CuAuTe4 [P2/c]
functional: r2SCAN+rVV10
volume per atom: 27 A^3/atom

orthorhombic Ta₃C₂ [Immm, #71]
functional: DFT-r2SCAN
volume per atom: 13 A^3/atom

tetragonal In₂TeSe₂ [I4₁md, #109]
functional: DFT-r2SCAN
volume per atom: 35 A^3/atom

2H-LiTaS2 [P63/mmc]
functional: r2SCANh
volume per atom: 16 A^3/atom